At the TASK level, the Si-Si + 2H complex at a regular bond near the SiO2/Si(001) interface (0.2 Å from interface 2 on the amorphous SiO2 side) (remark: one site in one model; one charge is only metastable; the passivant doesn't stay bonded at the defect; the defect moves or rebonds away from this site; its depth differs with its charge; the same calculation in HSE06 missed its lab check) shows a transition level above valence band of Si (+1/0) of -2.14 eV.
At the HISS level, H interstitial near the interfaces of HfO2 on SiO2 on Si(001) (in a-SiO2 at a distance of 1.4 Å from interface 1, where the upper Si(001) surface meets SiO2, attached to 2 Si when q = +1 and 1 Si when q = -1) (remark: one site in one model; its rebonding leaves an atom further out short of a bond; its depth differs with its charge; the same calculation in HSE06 missed its lab check) shows a transition level above valence band of Si (+1/0) of 0.75 eV.